With r²SCAN+rVV10, we obtain for a bilayer of WSSe (S-W-Se from the bottom) on MoSSe (S-Mo-Se from the bottom) in AbA CaC stacking (sites lettered from the bottom, anions in capitals, strained to a common lattice) (remark: not checked against measurements) a total energy referenced to the AbA BcB-stacked structure of 4.58 meV per unit cell, a vertical distance between the nearest atomic planes of adjacent layers of 3.219 Å, a potential step ΔV (upper minus lower vacuum) of 1463.1 mV, an interlayer shear frequency ω_S in the rigid-layer model of 15.8 1/cm, a rigid-layer breathing mode frequency of 29.2 1/cm and a bottom-to-top interlayer electron transfer Δn of -0.07 ×10¹² cm⁻².
Calculations on a parallel bilayer of H-MoTe2 with its upper layer shifted 1/6 of the cell's long diagonal from AbA AbA stacking (at +1% biaxial strain, sites lettered from the bottom, anions in capitals, AbA BcB is at 1/3) with r²SCAN+rVV10 (remark: not checked against measurements) yield a total energy referenced to the AbA BcB-stacked structure of 55.56 meV per unit cell, a vertical distance between the nearest atomic planes of adjacent layers of 3.973 Å and a potential step ΔV (upper minus lower vacuum) of -9.1 mV.